Simulation summary

[HSE06 hybrid DFT] OsSbTe (P21/c): computed minimum direct energy gap = 1.77 eV
[HSE06 hybrid DFT] Lu3O4I (Cmcm): computed minimum direct energy gap = 5.01 eV